cubic CuRuZrSc (F-43m, cubic) was studied in DFT (PBEsol), where its bulk elastic modulus equals 146 GPa.

Mn3FeAl6 (Amm2) was studied in PET-OMat-S (machine-learned potential), where its bulk elastic modulus equals 117 GPa.

Within SevenNet-l3i5 (machine-learned potential), rhombohedral Bi3Sc2Sb3S12 (R3, rhombohedral) is found to have a bulk elastic modulus of 33 GPa.

cubic SnSr2 (Fm-3m, cubic) was studied in r2SCAN meta-GGA, where its bulk elastic modulus equals 27 GPa.

MgTa2C (R3m) was studied in DFT (PBEsol), where its bulk elastic modulus equals 150 GPa.

tetragonal CuSr2LiO4 (P4/mmm, tetragonal) was studied in HSE03+SOC, where its bulk elastic modulus equals 100 GPa.

Within DFT (PBEsol), tetragonal HfTaSi2P2 (P4mm, tetragonal) is found to have a bulk elastic modulus of 166 GPa.

Ti2MoAu (Fm-3m) was studied in DFT-LDA, where its bulk elastic modulus equals 198 GPa.

Hf2TaSn (Ama2) was studied in PET-OMat-S (machine-learned potential), where its bulk elastic modulus equals 120 GPa.

monoclinic PtHfS2Se2 (C2/m, monoclinic) was studied in rVV10, where its bulk elastic modulus equals 36 GPa.

tetragonal Cu4ZnS4Te (I-4, tetragonal) was studied in MACE-MPA-0 (machine-learned potential), where its bulk elastic modulus equals 69 GPa.

Within HSE06 hybrid DFT, tetragonal Sn2InMgBa (I-4m2, tetragonal) is found to have a bulk elastic modulus of 39 GPa.